First-principles data

When a Zn atom (neighbours O at 1.94, 1.95, 2.01, 2.35 and 2.41 Å; nearest metal Zn at 3.00 Å; 2.47 Å from the defect) at interstitial H (charge +1; as a hydroxyl; nearest metals Zn at 2.4 Å, Zn at 2.5 Å, Zn at 2.5 Å, In at 2.6 Å and Zn at 2.6 Å) in amorphous In-Zn-O with In:Zn = 1:2 is calculated with LAK ΔSCF on r2SCAN geometries (remark: not checked against measurements; a learned potential made the glass; without the cell's charged background, about 0.2 eV higher per unit of positive charge), the Zn 2p chemical shift in binding energy, referenced to the average of all Zn sites in the defect-free film is 0.09 eV.